Calculated properties

| Formula | Space group | Case | Theory | Remark | Result |
|---|---|---|---|---|---|
| MgMnPt2 | P4/mmm | Zn substituting for Mn, 1 in 8 | PBEsol+DMFT | not the ground state | largest lasting moment of a d shell in the paramagnet 3.923 μB; largest instantaneous moment of a d shell 4.020 μB |
| Cs₄CaF₅ | #87 | - | r2SCAN+SOC | - | density of states within about 0.4 eV of the Fermi level 0.151 states/eV per atom |